Compound, Symmetry, Theory, Remark, Formation energy [eV per atom]
Mo2AsN, Pmm2, rSCAN, doubtful: it includes the strain energy of another functional's geometry, -0.15
tetragonal Pb2HfSe4, I4/mmm, DFT (LDA), doubtful: it includes the strain energy of another functional's geometry, -0.58